Computed values

- PdNiGe (#129), +0.5% uniaxial strain along [110]: hybrid DFT (HSE06) average volume per atom 13.4 Å^3/atom
- WRuCoNi (#47), +3% biaxial strain in the (001) plane: r2SCAN+rVV10 density of states within about 0.2 eV of the Fermi energy 0.685 states/eV per atom, average Fermi velocity 3.541 10⁵ m/s, spin polarisation of the electronic states near the Fermi level 23.97 %, maximum site-projected spin moment 1.377 μ_B, strain-induced change in total energy 27.97 meV/atom, average in-plane normal stress (+ tensile, − compressive) 10.83 GPa
- TaRu₃Al₂ (#123): hybrid DFT (HSE06) (remark: without LO-TO splitting) highest phonon wavenumber at q = 0 (without LO–TO splitting) 386 1/cm
- BaZnO₂ (#63), -1% biaxial strain in the (010) plane: DFT (r2SCAN) (remark: without LO-TO splitting) highest phonon wavenumber at q = 0 (without LO–TO splitting) 654 1/cm
- CaRuCdH₆ (#8): MVS calculated minimum direct band gap 2.930 eV
- Rb₂K₂Sr₃CaBi₄ (#42), on the lattice of Rb2K2Sr3CaSb4: DFT (PBEsol) (remark: without LO-TO splitting) highest phonon wavenumber at q = 0 (without LO–TO splitting) 180 1/cm
- In5AlNP5 (Cm): PET-MAD-S 1.6 (machine-learned potential) θD^el 320.0 K
- CaMgSbCl (#166): HSE06+D3 average volume per atom 26.9 Å^3/atom
- Rb₂Zn₂PAs (#187): PET-OMat-S (machine-learned potential) C44 12.58 GPa, Voigt-Reuss-Hill Poisson ratio ν_VRH 0.239, polycrystalline longitudinal sound velocity 3.901 km s⁻¹, transverse acoustic velocity vT in polycrystalline form 2.284 km s⁻¹, θD^el 247.4 K
- VWIrPt (#47): PBEsol+DMFT long-time d-shell moment in the paramagnet (maximum over sites) 0.192 μ_B, largest instantaneous d-electron local moment 1.834 μ_B, ratio of the quasiparticle effective mass to the band mass 1.128
- TiHf₂ (#65): PBEsol+DMFT long-time d-shell moment in the paramagnet (maximum over sites) 0.391 μ_B, largest instantaneous d-electron local moment 1.686 μ_B
- In₂Ga₂BAs₅ (#119), +4.5% uniaxial strain along [110], other dimensions held: DFT (r2SCAN) (remark: without LO-TO splitting) highest phonon wavenumber at q = 0 (without LO–TO splitting) 518 1/cm
- CdHgZn6Te8 (P3m1): DFT (PBEsol) (remark: doubtful) direction-averaged lattice contribution to the thermal conductivity at room temperature 2.642 W m-1 K-1, in-plane (⊥ c) lattice thermal conductivity at room temperature 3.208 W m-1 K-1, c-axis lattice thermal conductivity at room temperature 1.510 W m-1 K-1, Tr(κL)/3 at room temperature with zero isotopic mass variance 2.701 W m-1 K-1
- InGeAsS (#156): rev-vdW-DF2 (remark: without LO-TO splitting) highest phonon wavenumber at q = 0 (without LO–TO splitting) 281 1/cm
- HfZrPtS₆ (#156), +0.75% biaxial strain in the (0001) plane: HSE06+D3(BJ) calculated band-gap energy 0.99 eV
- K₃Br₂Cl (#63): DFT (r2SCAN) total (electronic + ionic) dielectric constant 5.0